Computed values

Crystal & Symmetry & Case & Method & Remark & Highest zone-center phonon frequency [cm⁻¹] \\
\hline
AgSbS & C2/m, #12 & 4.5 GPa & r2SCAN & without LO-TO splitting & 301 \\
TaTiNb$_{4}$Si$_{4}$ & P4/m, #83 & (001) in-plane biaxial strain of +1% & HSE06 & without LO-TO splitting & 479 \\